{"formula": "rhombohedral In₄As₃Sb", "sg": "R3m", "xc": "r²SCAN", "unit-cell parameter a [Å]": 4.400, "c-axis length [Å]": 43.16, "ρ_calc [g/cm³]": 5.547, "nearest-neighbor distance averaged over all atoms [Å]": 2.665}
{"formula": "trigonal TaRe₂Se₄Te₂", "sg": "P3m1", "xc": "vdW-DF", "remark": "doubtful: it includes the strain energy of another functional's geometry", "E_f [eV per atom]": 0.0}
{"formula": "monoclinic gold silver telluride AuAg₂Te₂", "sg": "C2/m", "case": "+1.2% biaxial strain parallel to (010)", "xc": "PBEsol", "reflectance at 589 nm [%]": 52.73, "index of refraction at 589 nm": 2.833, "589 nm extinction coefficient": 3.047, "index of refraction at 193 nm": 1.255, "193 nm extinction coefficient": 1.746}
{"formula": "orthorhombic RuW₃Ni₂Co₂Al₈", "sg": "Fmmm", "xc": "PBEsol", "electronic density of states near the Fermi level (within about 0.4 eV) [states/eV per atom]": 0.639, "G_H [GPa]": 63.10, "Young's modulus (Voigt–Reuss–Hill average) [GPa]": 170.3, "Poisson's ratio from the Hill-averaged bulk and shear moduli": 0.349, "longitudinal acoustic velocity (polycrystalline average) [km s⁻¹]": 5.577, "S-wave velocity of the polycrystalline material [km s⁻¹]": 2.683}